Calculated properties

- copper gold germanide CuAu<sub>6</sub>Ge (I4/mmm): r2SCAN absorption cross section per particle volume (C<sub>abs</sub>/V) for a small sphere immersed in water, 400 to 700 nm 22 μm²/μm³, absorption cross section per particle volume (C<sub>abs</sub>/V) for a small sphere immersed in water, 700 to 1350 nm 2.9 μm²/μm³
- calcium iron iridium silicide CaFeIrSi<sub>2</sub> (I-4m2): r2SCAN V<sub>zz</sub> at the Si nucleus 1.89 ×10²¹ V/m², (V<sub>xx</sub> − V<sub>yy</sub>)/V<sub>zz</sub> at the Si site 0.31
- calcium zirconium tungsten oxide Ca<sub>2</sub>ZrWO<sub>6</sub> (P2<sub>1</sub>/c): r2SCAN+U Zr NQCC (absolute value) 24.4 MHz, highest ν<sub>NQR</sub>(Zr) 6.94 MHz, V<sub>zz</sub> at the W nucleus -22.9 ×10²¹ V/m², (V<sub>xx</sub> − V<sub>yy</sub>)/V<sub>zz</sub> at the W site 0.18
- Cs2PbICl3 (I4mm): r2SCAN+rVV10 computed minimum vertical band gap in the presence of SOC 1.97 eV
- Na2MgSiO4 (Pc): r2SCAN shifted to the HSE06 gap photon energy hν at the 1 per micron onset of direct absorption 6.51 eV, computed energy difference ΔE (absorption onset minus band gap) 0.87 eV, photon energy hν at the 10 per micron onset of direct absorption 6.93 eV, α at 589 nm (direct transitions only) 0.00 per μm, ideal solar cell efficiency for a 0.5 μm thick absorber with direct absorption only 0.0 %
- thallium manganese chloride Tl<sub>2</sub>Mn<sub>3</sub>Cl<sub>8</sub> (C2/m): r2SCAN+U+rVV10 hull distance 40 meV/atom, density 3.99 g/cc, formation energy with SOC -1.447 eV/atom
- C<sub>13</sub>H<sub>16</sub>BNO<sub>2</sub> (C2/c): r2SCAN+rVV10 m*<sub>DOS</sub> (electrons) 3.1 mₑ, effective density of states in the conduction band at 300 K 1.4e+20 cm^-3, energy distance from the lowest conduction band to the next 0.16 eV, hole eff. mass 7.5 mₑ, m<sub>dh</sub>* 10 mₑ, valence-band effective DOS at 300 K 7.9e+20 cm^-3
- rubidium potassium iron bromide RbKFe<sub>2</sub>Br<sub>8</sub> (P-1): r2SCAN+U+rVV10 magnetic moment per atom 0.00 μ_B/atom
- Li-Al-Sn compound Li<sub>9</sub>Al<sub>4</sub>Sn<sub>5</sub> (P-3m1): r2SCAN volume 19.3 A^3/atom
- SrB<sub>2</sub>O(OH)<sub>6</sub>·2H<sub>2</sub>O (P-1): r2SCAN+rVV10 electron m* at 8° relative to [11−1] 0.53 mₑ, electron m* at 11° relative to [101] 0.56 mₑ, electron m* at 19° relative to [1−1−1] 0.58 mₑ
- C12H10Br2N2Zn (P-1): r2SCAN+rVV10 electron effective mass at 9° from the b axis 2.3 mₑ, conduction-band effective mass 15° off the bc-plane normal 5.2 mₑ, electron m* at 23° relative to [10−1] 8.6 mₑ
- Hf-Pd compound Hf<sub>3</sub>Pd (Cmcm): r2SCAN computed energy gap 0.00 eV
- C<sub>7</sub>H<sub>7</sub>FN<sub>2</sub>S (P2<sub>1</sub>/c): r2SCAN+rVV10 shifted to the HSE06 gap photon energy hν at the 1 per micron onset of direct absorption 4.50 eV, computed energy difference ΔE (absorption onset minus band gap) 0.03 eV, photon energy hν at the 10 per micron onset of direct absorption 4.55 eV, α at 589 nm (direct transitions only) 0.00 per μm, ideal solar cell efficiency for a 0.5 μm thick absorber with direct absorption only 0.0 %
- Co-Pt compound Co<sub>5</sub>Pt<sub>2</sub> (C2/m): r2SCAN d ln μ/d ln V of the magnetic moment μ 0.47, bulk modulus B 217 GPa
- Ti-Ag-Bi compound Ti<sub>4</sub>AgBi (Cmmm): r2SCAN magnitude of the spin contribution to the titanium magnetic moment in the presence of SOC 0.75 μ_B
- Hf-Ni-Ir-Al compound HfNiIrAl (F-43m): r2SCAN elastic tensor component C<sub>11</sub> 258 GPa, elastic tensor component C<sub>12</sub> 173 GPa, elastic tensor component C<sub>44</sub> 103 GPa
- Y<sub>8</sub>As<sub>3</sub>Te<sub>4</sub>Se (R-3m): r2SCAN+rVV10 absorption cross section per particle volume (C<sub>abs</sub>/V) for a small sphere immersed in water, 400 to 700 nm 13 μm²/μm³, absorption cross section per particle volume (C<sub>abs</sub>/V) for a small sphere immersed in water, 700 to 1350 nm 17 μm²/μm³
- copper indium antimonide Cu<sub>4</sub>InSb (F-43m): r2SCAN computed energy gap 0.00 eV
- Sr-Ca-Mg compound Sr<sub>3</sub>CaMg<sub>2</sub> (P4/mmm): r2SCAN average QTAIM atomic volume of Sr 28.1 Å^3, average QTAIM atomic volume of Ca 58.4 Å^3, average QTAIM atomic volume of Mg 52.5 Å^3
- Cs2CaCdCl6 (Fm-3m): r2SCAN+rVV10 cesium 5p occupation number per atom 6.0, centre of gravity of the occupied Cs 5p states with respect to the top of the valence band -5.76 eV, cadmium 4d occupation number per atom 10, centre of gravity of the occupied Cd 4d states with respect to the top of the valence band -6.32 eV, chlorine 3p occupation number per atom 5.8, centre of gravity of the occupied Cl 3p states with respect to the top of the valence band -0.96 eV
- ZnSn2As3 (Cc): r2SCAN+rVV10 ρλ along the worst axis 42.3 ×10⁻¹⁶ Ω m²
- sodium magnesium zinc fluoride NaMgZnF<sub>6</sub> (P4<sub>2</sub>nm): r2SCAN avg. Bader charge (Na) 0.90 e, avg. Bader charge (Mg) 1.80 e, avg. Bader charge (Zn) 1.72 e, avg. Bader charge (F) -0.74 e
- SrMo<sub>2</sub>O<sub>4</sub>(PO<sub>4</sub>)<sub>2</sub> (P2<sub>1</sub>/c): HSE06 computed energy gap 4.19 eV
- scandium tungsten rhenium oxide ScWReO<sub>8</sub> (P3m1): r2SCAN+rVV10 oxygen 2p occupation number per atom 4.7, centre of gravity of the occupied O 2p states with respect to the top of the valence band -2.20 eV
- K4AgU3S8 (R-3m): r2SCAN+rVV10 V<sub>zz</sub> at the Ag nucleus 2.64 ×10²¹ V/m², (V<sub>xx</sub> − V<sub>yy</sub>)/V<sub>zz</sub> at the Ag site 0.00
- barium zinc phosphide Ba<sub>2</sub>ZnP<sub>2</sub> (Ibam): r2SCAN+rVV10 shifted to the HSE06 gap computed energy difference ΔE (absorption onset minus band gap) 0.27 eV, photon energy hν at the 10 per micron onset of direct absorption 2.31 eV, α at 589 nm (direct transitions only) 6.0 per μm, ideal solar cell efficiency for a 0.5 μm thick absorber with direct absorption only 25.0 %
- La-Mg-Bi compound La<sub>6</sub>Mg<sub>5</sub>Bi (Cmmm): r2SCAN avg. Bader charge (La) 0.78 e, avg. Bader charge (Mg) -0.59 e, avg. Bader charge (Bi) -1.75 e
- nickel indium selenide Ni<sub>8</sub>In<sub>2</sub>Se (P4/mmm): r2SCAN modulus of rigidity (G) 65.9 GPa, E-modulus 175 GPa, Poisson's ratio 0.33, density 9.17 g/cc, bulk modulus B 169 GPa, universal anisotropy index A^U 0.44
- V<sub>3</sub>CP (Cmcm): r2SCAN DOS at E<sub>F</sub> 0.69 per eV per atom
- In<sub>4</sub>IBr<sub>3</sub> (Cmmm): r2SCAN+rVV10 hole effective mass along c 0.23 mₑ, hole effective mass along a 0.24 mₑ, hole effective mass along the b axis 0.34 mₑ
- Y-Sc-Ru-Pt compound YScRuPt (F-43m), Mössbauer hyperfine parameters of 99Ru: r2SCAN isomer shift (IS) at the Ru site relative to Ru metal -0.22 mm/s, signed quadrupole coupling constant (QCC) of Ru 0.00 mm/s
- Ba-Mg-Ag compound Ba<sub>2</sub>MgAg<sub>7</sub> (P-4m2): r2SCAN formation energy per atom -0.17 eV/atom